Crystal  Symmetry  System  Method  WF [eV]
AuCu4  I4/m  (1 1 0)-oriented surface, 16.5 Å thick film  DFT (r2SCAN)  4.29